First-principles data

Within DFT-PBEsol, Cd5HgSe4Te2 [P3m1] is found to have a lowest optical phonon at the zone centre (negative if imaginary) of 19.35 cm⁻¹.
Within DFT-PBEsol, Sc3Zn2In [P4/mmm] is found to have a volume of 19 Å³/atom.
VWS₂Se₂ [P3̄m1, No. 164] was studied in rVV10, where its energy of formation equals -0.7 eV/atom.
Within r2SCAN+D3(BJ), hexagonal TaW<sub>3</sub>Se<sub>6</sub>Te<sub>2</sub> [P-6m2] (remark: doubtful: it includes the strain energy of another functional's geometry) is found to have an energy of formation of -0.5 eV/atom.
rhombohedral Mg<sub>2</sub>Fe<sub>3</sub>Ga [R-3m] was studied in DFT (r2SCAN), where its bulk modulus equals 96 GPa.
Ni2Ti3Cu3Al2 [Pm] was studied in DFT (r2SCAN) (remark: doubtful: the result may have an error that comes from the set-up or the analysis), where its mean distance from the Ti site to its first shell of neighbours equals 2.720 Å.
zinc-blende BeSe [F-43m] (-3% biaxial strain in the (111) plane) was studied in hybrid DFT (HSE06), where its lattice constant a equals 5.062 Å, its density equals 4.512 g/cm³, its mean distance to the nearest neighbour equals 2.181 Å, its shortest distance from Be to its first shell of neighbours equals 2.181 Å, its longest distance from Be to its first shell of neighbours equals 2.224 Å and its strain normal to the (111) plane equals 1.176 %. Experimentally, unstrained BeSe (sphalerite, F-43m) has a density of 4.315 g/cm³. Experimentally, unstrained BeSe (zinc blende, F-43m) has a = 5.148 Å (298 K).
tetragonal HfZr<sub>4</sub>Zn<sub>5</sub> [P4/mmm] (-1.6% uniaxial deformation along [100]) was studied in r2SCAN+SOC, where its density of states within about 0.2 eV of the Fermi level equals 0.252 states/eV per atom.
Within AM05, monoclinic CoMnVS<sub>4</sub> [Cm] (uud state) is found to have a net moment of 0.1 μB/atom.
Within DFT-PBEsol, rhombohedral K<sub>3</sub>TaSeTe<sub>3</sub> [R3m] (-1% uniaxial deformation along [0001]) is found to have a volume of 36 Å³/atom.
tetragonal GdCoGe<sub>3</sub> [I4mm] (lattice fixed to that of LaCoGe<sub>3</sub>) was studied in DFT (r2SCAN), where its net moment equals 1.4 μB/atom.
Mo2Ni7 [C2/m] was studied in DFT (LDA), where its density of states within about 0.2 eV of the Fermi level equals 0.919 states/eV per atom.
TaRhCo2 [P4/mmm] was studied in PET-OMat-S (machine-learned potential), where its elastic constant C44 equals 178.7 GPa, its Poisson's ratio (Hill average) equals 0.264, its longitudinal speed of sound in a polycrystal equals 5.708 km/s, its transverse speed of sound in a polycrystal equals 3.235 km/s and its elastic Debye temperature equals 455.5 K.
tetragonal CrNi<sub>6</sub>Sn [P4/mmm] (-1% uniaxial deformation along [001]) was studied in DFT-PBEsol, where its energy relative to the unstrained cell equals 0.633 meV/atom and its uniaxial stress, positive in tension equals -1.600 GPa.
Within SG4, orthorhombic Ag<sub>7</sub>Al [Fmmm] is found to have a density of states within about 0.2 eV of the Fermi level of 0.287 states/eV per atom.
monoclinic Se<sub>3</sub>S [C2] (C2 ordered phase, 0% dissimilar pairs) was studied in rev-vdW-DF2, where its energy of formation equals 0.0 eV/atom.
MnCo2Pt9 [P4/mmm] was studied in LDA+SOC, where its density of states within about 0.4 eV of the Fermi level equals 1.262 states/eV per atom, its largest spin moment on one atom equals 3.449 μB and its largest orbital moment on one atom, in size equals 0.055 μB.
Within DFT (LDA), MoReS4 [P-6m2] (at 1.5 GPa) is found to have a net moment of 0.0 μB/atom.
Within PBEsol+SOC, tetragonal UPt<sub>5</sub>Al<sub>2</sub> [I4/mmm] is found to have a theoretical band gap of 0.0 eV.
Within DFT (r2SCAN), tetragonal Ta<sub>7</sub>Mo [I4/mmm] (+0.5% (001) biaxial strain) is found to have a volume of 18 Å³/atom.
Within PET-MAD-S 1.6 (machine-learned potential), Tl2ZnF4 [I4/mmm] (+2% biaxial strain in the (001) plane, other dimensions held) is found to have an energy relative to the unstrained cell of 4.073 meV/atom and a mean in-plane stress, positive in tension of 1.835 GPa.
VSn3Se8 [P-3m1] (-0.75% biaxial strain in the (0001) plane) was studied in rev-vdW-DF2, where its volume equals 25 Å³/atom.
trigonal V<sub>2</sub>Mo<sub>2</sub>SeTe<sub>7</sub> [P3m1] was studied in r2SCAN+rVV10, where its net moment equals 0.2 μB/atom.
orthorhombic Cu<sub>4</sub>Zn<sub>3</sub> [Immm] (pressure: 5 GPa) was studied in HISS, where its volume equals 12 Å³/atom.
Within rev-vdW-DF2, trigonal ScBi<sub>3</sub>Sb<sub>2</sub>Te<sub>9</sub> [P3m1] is found to have an energy of formation of -0.3 eV/atom.
Within vdW-DF3-opt2, monoclinic Au<sub>2</sub>HgGeTe<sub>2</sub>S<sub>2</sub> [C2] (remark: doubtful: it includes the strain energy of another functional's geometry) is found to have an energy of formation of -0.1 eV/atom.
Within DFT-PBEsol, monoclinic Bi<sub>3</sub>Sb<sub>2</sub>Se<sub>2</sub> [C2/m] is found to have a volume of 31 Å³/atom.
Within r2SCAN+D3(BJ), monoclinic arsenic monoxide (AsO) [C2/c] (pressure: 3 GPa) is found to have a mean electron mass of 0.78 m_e.
orthorhombic Pt<sub>5</sub>NiGe<sub>3</sub> [Amm2] (pressure: 12 GPa) was studied in DFT (r2SCAN), where its density of states within about 0.2 eV of the Fermi level equals 0.241 states/eV per atom.
Within PBEsol+SOC, NiC2N2SeS [Cm] (spins parallel) is found to have a net moment of 0.3 μB/atom.
trigonal AlB<sub>5</sub>N<sub>6</sub> [P3m1] (-1.2% (10-10) biaxial strain) was studied in DFT-PBEsol, where its energy relative to the unstrained cell equals 5.927 meV/atom and its mean in-plane stress, positive in tension equals -11.10 GPa.
monoclinic LuYO<sub>4</sub> [Cm] was studied in DFT-PBEsol, where its theoretical band gap equals 3.6 eV.